Simulation summary

r2SCAN+rVV10 predicts that NpBrCl2 (space group Cc) has a calculated least direct gap of 1.58 eV and a calculated band gap with spin-orbit coupling of 1.50 eV.
r2SCAN+rVV10 gives C11H14N2O4 (space group P21) a mean Bader charge (C) of 0.29 e, a mean Bader charge (H) of 0.08 e, a mean Bader charge (O) of -0.86 e and a mean Bader charge (N) of -0.50 e.
r2SCAN meta-GGA gives La2GeSi (space group C2/m) a bulk over shear modulus of 1.63, a longitudinal sound speed of 4.47 km/s, a transverse sound speed of 2.60 km/s, a mean sound speed of 2.88 km/s, a Debye temperature of 288 K and a minimum lattice thermal conductivity of 0.61 W/(m K).
r2SCAN meta-GGA gives SrRhCuGe2 (space group I-4m2) a bulk modulus of 80 GPa.
r2SCAN meta-GGA predicts that Ba4Pd3 (space group I-43d) has a permittivity at 633 nm (ε1) of 1.4 and a permittivity at 633 nm (ε2) of 12.
r2SCAN meta-GGA predicts that Mg4ZrZn5 (space group P4/mmm) has a field gradient Vzz (Zr) of 4.48 ×10²¹ V/m², a field gradient's asymmetry (Zr) of 0.00, a quadrupole coupling size (Zr) of 19.0 MHz and a highest NQR line (Zr) of 5.71 MHz.
r2SCAN meta-GGA gives Cs2RuP4O13 (space group P-1) a formation energy of -2.21 eV per atom.
r2SCAN+rVV10 predicts that Sr3SbP (space group P21/c) has a distance to the next valence band of 0.07 eV.